First-principles data

We ran DFT-r2SCAN on BBa2GaPt6 (#166) and found that its K0 is 120 GPa.